DFT results

## Tl2SrS2 (R-3m)
rev-vdW-DF2 results
mean atomic volume: 29.5 Å³/atom